Calculated properties

Crystal	Symmetry	Theory	Remark	Onset of direct absorption at 1 per μm [eV]	Calculated onset above band gap [eV]	Onset of direct absorption at 10 per μm [eV]	Direct absorption at 589 nm [per μm]	Efficiency of an ideal solar cell 0.5 μm thick by direct absorption [%]
rutile-type PdF2	P42/mnm	r2SCAN shifted to the HSE06 gap	-	3.64	0.41	3.69	0.00	1.1
monoclinic WO3 (tungsten(VI) oxide)	P21/c, #14	r2SCAN shifted to the HSE06 gap	-	3.77	0.90	4.05	0.00	0.8
monoclinic C10H22MgO2	C2/c, #15	r2SCAN+rVV10 shifted to the HSE06 gap	-	4.59	0.02	5.32	0.00	0.0
orthorhombic Ho3TaO7	C2221, #20	r2SCAN shifted to the HSE06 gap	4f levels left out	5.50	0.39	6.03	0.00	0.0
Cs2RbSb2Cl9	P-3m1	r2SCAN+rVV10 shifted to the HSE06 gap	-	3.01	0.10	3.23	0.00	4.3
MnH2I4	P-1	r2SCAN+U+rVV10 shifted to the HSE06 gap	-	3.86	0.39	4.24	0.00	0.2
monoclinic NaMgPSO3·9H2O	P21, #4	r2SCAN+rVV10 shifted to the HSE06 gap	-	5.89	0.22	7.20	0.00	0.0
triclinic BaTa2F12	P1, #1	r2SCAN shifted to the HSE06 gap	-	8.04	0.08	8.49	0.00	0.0
C14H14Cl2CuN2O	P21	r2SCAN+rVV10 shifted to the HSE06 gap	-	3.31	0.00	4.90	0.00	1.3
trigonal GaNH2	P3m1, #156	r2SCAN+rVV10 shifted to the HSE06 gap	-	4.92	0.02	5.96	0.00	0.0
PbNi3(P2O7)2	P21/c	r2SCAN+U shifted to the HSE06 gap	-	5.63	0.20	6.50	0.00	0.0
monoclinic NaCa2ScBr8	P2/m, #10	r2SCAN+rVV10 shifted to the HSE06 gap	-	4.43	0.07	4.55	0.00	0.0
KIrZnH6	P312	r2SCAN shifted to the HSE06 gap	-	4.54	0.76	5.07	0.00	0.0
Sr3Al2NpO9	P-3m1	r2SCAN shifted to the HSE06 gap	-	3.37	0.17	3.47	0.00	1.9
rhombohedral MgHf(SO4)3	R3c, #161	r2SCAN shifted to the HSE06 gap	-	6.83	0.10	7.06	0.00	0.0
tetragonal CsKCaCl4	I4mm, #107	r2SCAN+rVV10 shifted to the HSE06 gap	-	6.45	0.14	7.19	0.00	0.0
monoclinic CsTa(AsO4)2	C2/m, #12	r2SCAN shifted to the HSE06 gap	-	5.10	0.19	5.83	0.00	0.0
monoclinic Sr2Mg3F10	C2/m, #12	r2SCAN shifted to the HSE06 gap	-	9.43	0.23	10.19	0.00	0.0
monoclinic NaSn2SbCl8	P2/m, #10	r2SCAN+rVV10 shifted to the HSE06 gap	-	3.12	0.47	3.31	0.00	2.8
orthorhombic Sr2GdCu2GaO7	Ima2, #46	r2SCAN shifted to the HSE06 gap	-	3.40	0.65	3.50	0.00	1.3
monoclinic C16H10N4O8Zn2	P21/c, #14	r2SCAN+rVV10 shifted to the HSE06 gap	-	3.41	0.22	3.71	0.00	1.9
monoclinic Li2Cu2TeO6	C2/m, #12	r2SCAN shifted to the HSE06 gap	-	3.97	0.05	3.99	0.00	0.0
monoclinic ScVO4 (scandium vanadate)	P2/c, #13	r2SCAN shifted to the HSE06 gap	-	3.55	0.17	4.01	0.00	1.0
CaCuV2O7	P2/c	r2SCAN shifted to the HSE06 gap	-	3.69	0.07	4.74	0.00	0.5
trigonal SrHfWO6	P-31c, #163	r2SCAN shifted to the HSE06 gap	-	5.17	0.14	5.31	0.00	0.0
orthorhombic Pu(HF2)F2	Cmcm, #63	r2SCAN shifted to the HSE06 gap	-	3.54	0.00	7.60	0.00	0.6
monoclinic AgSn2BrCl4	C2/m, #12	r2SCAN+rVV10 shifted to the HSE06 gap	-	3.55	0.24	3.86	0.00	1.0
C12H13Cl3O	P21	r2SCAN+rVV10 shifted to the HSE06 gap	-	4.33	0.07	4.50	0.00	0.0
K3Nb3Si2O13	P-62c	r2SCAN shifted to the HSE06 gap	-	3.93	0.22	4.65	0.00	0.2
Na4Pm3ErS8	R-3m	r2SCAN shifted to the HSE06 gap	4f levels left out	3.72	0.65	3.83	0.00	0.7
monoclinic Li2PaF7	C2/c, #15	r2SCAN shifted to the HSE06 gap	-	6.42	0.00	6.46	0.00	0.0
monoclinic C6I2F4	P21/c, #14	r2SCAN+rVV10 shifted to the HSE06 gap	-	4.27	0.24	4.68	0.00	0.0